Formula, Theory, Remark, log₁₀ of the solubility C_sol in cm⁻³
"(Nb, F) co-doped WS2–30% MoS2 (10^20.7 cm⁻³ Nb, 10^18 cm⁻³ F) annealed at 550 °C after growth at 900 °C in 10^−4 bar of hydrogen at anion share 1", VASP (PBEsol with hybrid band edges), "hydrogen from H2 or its compound with the anion, whichever gives it the lower chemical potential; an upper limit", 10.00